Calculated properties

| formula | space group | system | method | remark | result |
|---|---|---|---|---|---|
| Pd₆Al₅ | No. 71 | - | DFT-PBEsol | without LO-TO splitting | highest-frequency Γ mode without LO–TO splitting 345 cm-1 |
| Li₃BaTa₄O₁₂ | No. 204 | neutral O-site vacancy, 40-atom cell | TM | - | average DOS within approximately ±0.4 eV of the Fermi level 0.171 states/eV per atom |
| MgTl₂SnS₄ | No. 121 | Ge dopant on a Sn site, 1 in 4 | hybrid DFT (HSE06) | - | computed maximum gap around the Fermi energy 1.482 eV; computed energy of the lowest unoccupied state relative to the highest occupied state 1.482 eV |
| RaIrPtSe4O2 | C2 | - | DFT-PBEsol | doubtful: the cell and its end members may not have kept one structure | excess enthalpy over a mechanical mixture of P312 RaIrPtO₆ and P312 RaIrPtSe₆ -0.033 meV/atom |
| V₇Sn | No. 139 | (100) slab, 8.5 Å film | DFT (r2SCAN) | - | surface energy 2.40 J/m2 |
| BaYb₂NiO₅ | No. 71 | (100) slab, 3.7 Å film | PBEsol+SOC | 4f moments left out | maximum local spin moment 1.449 μ_B; maximum absolute local orbital moment 0.149 μ_B |
| FeNi4Al | C2/m | (100) surface, 15.2 Å film | DFT (r2SCAN) | - | average DOS within approximately ±0.2 eV of the Fermi level 0.717 states/eV per atom; spin polarization around the Fermi energy -45.96 %; maximum local spin moment 3.009 μ_B |
| NiBiO₄ | No. 109 | (100) slab, 10.0 Å film | hybrid DFT (HSE06) | - | net magnetization 0.17 μB/atom |